According to r2SCAN with semicore states, an In atom (bonded to 6 O at 2.08 to 2.64 Å) in a-InGaZnO4 (low density, 4.75 g/cc) (defect-free, melt-quenched sample 6) (remark: such values missed their lab check, which had only other elements; a learned potential made the glass; the sign means little, as η is near 1) has an indium-115 quadrupolar coupling C_Q of 222 MHz.